| Crystal | Space group | Functional | ⟨ε2^inter⟩ (800–2500 nm) |
|---|---|---|---|
| La4BiTe2Se | P2/m | r²SCAN+rVV10 | 12 |
| LaScTe4Y2 | P2/m, no. 10 | r²SCAN+rVV10 | 4.5 |
| CuPd5Ti2 | I4/mmm, no. 139 | r²SCAN | 29 |
| RhTi2 | I4/mmm, no. 139 | r²SCAN | 45 |
| ordered TiGe0.5Si0.5 | P21/m, no. 11 | r²SCAN | 40 |
| IrNi4Pd | P4/mmm, no. 123 | r²SCAN | 58 |
| Ba2CoIr | R3m, no. 160 | r²SCAN+rVV10 | 20 |
| BNb5Si3 | P63/mcm, no. 193 | r²SCAN | 46 |
| GeLaMg2Sn | I4mm, no. 107 | r²SCAN | 22 |
| SnTi2W | P4/mmm, no. 123 | r²SCAN | 29 |
| CrNi | P4/mmm, no. 123 | r²SCAN | 39 |
| AuCu2Ga | I-4m2, no. 119 | r²SCAN | 30 |